Simulation summary

formula; symmetry; system; functional; remark; result
rhombohedral Hf3C2; R-3m; -; r2SCAN meta-GGA; -; c-axis resistivity scaling figure of merit (ρ_0λ) 23.47 10⁻¹⁶ Ω m²
rhombohedral MgCN2; R-3m; -; G0W0+BSE; -; "E_b^exc of the direct-exciton ground state 1.514 eV; n(589 nm) with excitonic effects 1.869"
RbTlBa2Cl6; R3; -; mTASK; -; electron effective mass 1.88 m_e
CoPd2Al3; P4/mmm; -; HISS; doubtful: it relaxed to a cell whose proportions differ from the given one's by over 8%; "electronic density of states near the Fermi level (within about 0.4 eV) 0.192 states/eV per atom; spin polarisation near the Fermi level -0.03 %; largest atomic spin magnetic moment 1.674 Bohr magnetons"
tetragonal Ga3Ti4Y4Ge; I4mm; -; PET-OMat-S (machine-learned potential); -; lowest optical phonon frequency at Γ (imaginary shown as negative) 88.29 cm^-1
orthorhombic ordered BaSe0.25Te0.75; Cmmm; -0.8% biaxial strain in the (001) plane; r2SCAN meta-GGA; -; "lowest optical phonon frequency at Γ (imaginary shown as negative) 43.50 cm^-1; ε_∞ (isotropic average) 5.230; long-wavelength index of refraction (isotropic average) 2.287"
rhombohedral LiLuSTe; R-3m; -; PET-OMat-S (machine-learned potential); -; "elastic stiffness constant C44 25.28 GPa; Poisson's ratio (Hill) 0.336; longitudinal sound velocity v_l (polycrystalline) 3.472 km/s; shear sound speed (polycrystalline) 1.726 km/s; Θ_D (elastic) 199.5 K"
cubic Al8Pt3Ni; Pm-3m; -; r2SCAN+rVV10; -; electronic density of states near the Fermi level (within about 0.4 eV) 0.392 states/eV per atom
rhombohedral AlLiS2; R-3m; -; PET-MAD-S 1.6 (machine-learned potential); -; heat of formation -1.25 eV per atom
rhombohedral Cu3K3P2; R-3m; -; DFT (PBEsol); doubtful; static relative permittivity 12.3
tetragonal Pd4Ag4Ge; I4/mmm; on the lattice of Cu4Ag4Ge; optB88-vdW; doubtful; electronic density of states near the Fermi level (within about 0.2 eV) 0.387 states/eV per atom
cubic BiLuSr2O6; Fm-3m; -; HSE06 hybrid DFT; -; mean atomic volume 14.9 Å³/atom
trigonal Al4In2P3As3; P3m1; +2% biaxial strain in the (0001) plane, other dimensions held; HSE06 hybrid DFT; -; lowest optical phonon frequency at Γ (imaginary shown as negative) 40.26 cm^-1
monoclinic SnCo; P21/m; -; r2SCAN meta-GGA; without LO-TO splitting; highest Γ-point phonon frequency 267 cm^-1
tetragonal RuTi4; I4/m; -; MACE-MPA-0 (machine-learned potential); -; heat of formation -0.32 eV per atom
trigonal Nb2C; P-3m1; +1.6% biaxial strain in the (10-10) plane; r2SCAN meta-GGA; -; lowest optical phonon frequency at Γ (imaginary shown as negative) 148.6 cm^-1